First-principles data

GGA-PBE run on HfN2Ti (P4/mmm, #123), (110) surface plane, thickness t = 6.5 Å finished: E_vac − E_F = 2.3 eV
DFT-LDA run on Pd2Ni5 (C2/m), (100) surface, 8.0 Å film finished: E_vac − E_F = 4.7 eV
GGA-PBEsol run on VNbSe4 (Cmmm), (100) surface, 4.3 Å film finished: E_vac − E_F = 5.1 eV
RPBE run on PtCuAl3 (P3m1), (11-20) surface, 8.5 Å film finished: E_vac − E_F = 4.5 eV
r²SCAN run on AlNiZr (P-62m, #189), (10-10) surface plane, thickness t = 11.9 Å finished: E_vac − E_F = 3.7 eV
GGA-PBE run on alpha-tungsten, (111) surface plane, thickness t = 4.6 Å (remark: doubtful) finished: E_vac − E_F = 3.6 eV; vs measured: work function 4.6 eV ((111) face, clean substrate before CO adsorption)
GGA-PBEsol run on FeMn (P4/mmm, #123), (110) surface plane, thickness t = 8.6 Å (remark: doubtful) finished: E_vac − E_F = 4.9 eV
r²SCAN run on hexagonal titanium diboride, (11-20) surface plane, thickness t = 10.6 Å finished: E_vac − E_F = 4.7 eV; vs measured: TiB2 (P6/mmm): work function 3.95 eV (Richardson constant 35 A/cm2/K2, thermionic emission)
GGA-PBE run on TaN (P-62m), (10-10) surface, 10.6 Å film finished: E_vac − E_F = 3.8 eV; vs measured: TaN (phase not stated): work function 4.3 eV (film, approximate, gate metal)
GGA-PBE run on CNNb2 (Imm2, #44), (100) surface plane, thickness t = 6.0 Å finished: E_vac − E_F = 4.0 eV
GGA-PBE run on yttrium hexaboride (Pm-3m, #221), (111) surface plane, thickness t = 11.8 Å finished: E_vac − E_F = 4.3 eV; vs measured: YB6 (Pm-3m): work function 2.2 eV
GGA-PBEsol run on TiAu2, (001) film, about 13 Å thick finished: E_vac − E_F = 5.3 eV
GGA-PBEsol run on CsC8 (P6/mmm), (10-10) surface, 12.9 Å film finished: E_vac − E_F = 2.9 eV
GGA-PBE run on Ti2CN (C2/m), (010) surface, 4.5 Å film finished: E_vac − E_F = 3.4 eV
r²SCAN run on ZrTi2N3 (Immm), (010) surface, 6.6 Å film finished: E_vac − E_F = 2.6 eV
r²SCAN run on HfN2Zr (I4_1/amd, #141), (001) surface plane, thickness t = 9.1 Å finished: E_vac − E_F = 2.0 eV
GGA-PBE run on In2N5Sc2Y (C2/m, #12), (100) surface plane, thickness t = 14.2 Å finished: E_vac − E_F = 5.0 eV
r²SCAN run on Cu3Ni (Pm-3m, #221), (111) surface plane, thickness t = 8.2 Å finished: E_vac − E_F = 4.9 eV
DFT-LDA run on NbMoS4 (Pmma), sheet, 1 layer finished: E_vac − E_F = 6.3 eV
GGA-PBEsol run on Ge3C (P3m1), (11-20) surface, 9.0 Å film finished: E_vac − E_F = 4.4 eV
r²SCAN run on CHfN2Zr2 (Immm, #71), (010) surface plane, thickness t = 9.2 Å finished: E_vac − E_F = 2.3 eV
GGA-PBE run on C3TiZr2 (Immm, #71), (001) surface plane, thickness t = 14.6 Å finished: E_vac − E_F = 3.2 eV
r²SCAN run on ZrGa3 (I4/mmm), (100) surface, 3.9 Å film finished: E_vac − E_F = 4.0 eV
GGA-PBEsol run on NiCuAl2 (P4/mmm), (110) surface, 10.2 Å film finished: E_vac − E_F = 4.7 eV